Calculated properties

Q: What does RPBE give for F diffusion along the Σ3 (110) twist grain boundary in bcc Mo (remark: the same calculation in r2SCAN missed its lab check)?
A: The interstitial F E_m ∥ [1-12] is 0.54 eV and the interstitial F E_m ∥ [1-1-1] is 0.63 eV.